DFT results

* an isolated pair of neutral Sb and La atoms, lowest electronic state found, head-on collision, by centre-of-mass energy: scalar-relativistic MP2 (remark: not checked against measurements) minimum approach distance at an energy of 1000 eV 0.745 Å, minimum approach distance at an energy of 3000 eV 0.536 Å
* free pair of neutral molybdenum and technetium atoms, lowest electronic state found, head-on collision, by centre-of-mass energy: scalar-relativistic LDA (remark: not checked against measurements) minimum approach distance at an energy of 1 eV 1.548 Å, minimum approach distance at an energy of 3 eV 1.516 Å, minimum approach distance at an energy of 10 eV 1.433 Å, minimum approach distance at an energy of 30 eV 1.300 Å, minimum approach distance at an energy of 100 eV 1.100 Å, minimum approach distance at an energy of 300 eV 0.899 Å
* free pair of neutral vanadium and rhodium atoms, lowest electronic state found, head-on collision, by centre-of-mass energy: scalar-relativistic CCSD(T) (remark: not checked against measurements) minimum approach distance at an energy of 30 eV 1.223 Å, minimum approach distance at an energy of 100 eV 1.006 Å, minimum approach distance at an energy of 300 eV 0.800 Å, minimum approach distance at an energy of 3000 eV 0.4116 Å
* free pair of neutral aluminum and chromium atoms, lowest electronic state found, head-on collision, by centre-of-mass energy: scalar-relativistic LDA (remark: not checked against measurements) minimum approach distance at an energy of 1 eV 1.807 Å, minimum approach distance at an energy of 3 eV 1.657 Å, minimum approach distance at an energy of 10 eV 1.399 Å, minimum approach distance at an energy of 30 eV 1.153 Å, minimum approach distance at an energy of 100 eV 0.901 Å, minimum approach distance at an energy of 300 eV 0.652 Å
* free pair of neutral lithium and mercury atoms, lowest electronic state found, head-on collision, by centre-of-mass energy: scalar-relativistic CCSD(T) (remark: not checked against measurements) minimum approach distance at an energy of 1 eV 2.038 Å, minimum approach distance at an energy of 3 eV 1.735 Å, minimum approach distance at an energy of 10 eV 1.373 Å, minimum approach distance at an energy of 30 eV 1.072 Å, minimum approach distance at an energy of 100 eV 0.784 Å, minimum approach distance at an energy of 300 eV 0.555 Å
* free pair of neutral chromium and tantalum atoms, lowest electronic state found, head-on collision, by centre-of-mass energy: scalar-relativistic CCSD(T) (remark: not checked against measurements) minimum approach distance at an energy of 300 eV 0.832 Å, minimum approach distance at an energy of 1000 eV 0.626 Å, minimum approach distance at an energy of 3000 eV 0.4518 Å
* free pair of neutral aluminum and tungsten atoms, lowest electronic state found, head-on collision, by centre-of-mass energy: scalar-relativistic LDA (remark: not checked against measurements; lacks spin-orbit coupling, which matters here) minimum approach distance at an energy of 1 eV 1.847 Å, minimum approach distance at an energy of 3 eV 1.740 Å, minimum approach distance at an energy of 10 eV 1.531 Å, minimum approach distance at an energy of 30 eV 1.291 Å, minimum approach distance at an energy of 100 eV 1.024 Å
* free pair of neutral chromium and cesium atoms, lowest electronic state found, head-on collision, by centre-of-mass energy: scalar-relativistic r²SCAN (remark: not checked against measurements) minimum approach distance at an energy of 1000 eV 0.618 Å, minimum approach distance at an energy of 3000 eV 0.4412 Å
* free pair of neutral carbon and arsenic atoms, lowest electronic state found, head-on collision, by centre-of-mass energy: scalar-relativistic MP2 (remark: not checked against measurements) minimum approach distance at an energy of 1000 eV 0.371 Å, minimum approach distance at an energy of 3000 eV 0.2262 Å
* an isolated pair of neutral Na and Ba atoms, lowest electronic state found, head-on collision, by centre-of-mass energy: scalar-relativistic r²SCAN (remark: not checked against measurements) minimum approach distance at an energy of 1 eV 2.528 Å, minimum approach distance at an energy of 3 eV 2.137 Å, minimum approach distance at an energy of 10 eV 1.735 Å, minimum approach distance at an energy of 30 eV 1.385 Å, minimum approach distance at an energy of 100 eV 1.021 Å, minimum approach distance at an energy of 300 eV 0.769 Å
* free pair of neutral sulfur and arsenic atoms, lowest electronic state found, head-on collision, by centre-of-mass energy: scalar-relativistic Hartree-Fock (remark: not checked against measurements) minimum approach distance at an energy of 1000 eV 0.510 Å, minimum approach distance at an energy of 3000 eV 0.3357 Å
* free pair of neutral magnesium and tellurium atoms, lowest electronic state found, head-on collision, by centre-of-mass energy: scalar-relativistic r²SCAN (remark: not checked against measurements; the basis may hold a barely bound electron too tightly) minimum approach distance at an energy of 3000 eV 0.3569 Å
* free pair of neutral silicon and iron atoms, lowest electronic state found, head-on collision, by centre-of-mass energy: scalar-relativistic r²SCAN (remark: not checked against measurements) minimum approach distance at an energy of 1 eV 1.602 Å, minimum approach distance at an energy of 3 eV 1.513 Å, minimum approach distance at an energy of 10 eV 1.338 Å, minimum approach distance at an energy of 30 eV 1.123 Å, minimum approach distance at an energy of 100 eV 0.884 Å, minimum approach distance at an energy of 300 eV 0.671 Å
* an isolated pair of neutral K and Pd atoms, lowest electronic state found, head-on collision, by centre-of-mass energy: scalar-relativistic MP2 (remark: not checked against measurements) minimum approach distance at an energy of 1 eV 1.872 Å, minimum approach distance at an energy of 3 eV 1.728 Å, minimum approach distance at an energy of 10 eV 1.523 Å, minimum approach distance at an energy of 30 eV 1.299 Å, minimum approach distance at an energy of 100 eV 1.032 Å, minimum approach distance at an energy of 300 eV 0.807 Å
* free pair of neutral phosphorus and zirconium atoms, lowest electronic state found, head-on collision, by centre-of-mass energy: scalar-relativistic PBE0 (remark: not checked against measurements) minimum approach distance at an energy of 1000 eV 0.525 Å, minimum approach distance at an energy of 3000 eV 0.3516 Å
* free pair of neutral vanadium and ruthenium atoms, lowest electronic state found, head-on collision, by centre-of-mass energy: scalar-relativistic LDA (remark: not checked against measurements) minimum approach distance at an energy of 1 eV 1.420 Å, minimum approach distance at an energy of 3 eV 1.389 Å, minimum approach distance at an energy of 10 eV 1.311 Å, minimum approach distance at an energy of 30 eV 1.182 Å, minimum approach distance at an energy of 100 eV 0.986 Å, minimum approach distance at an energy of 300 eV 0.793 Å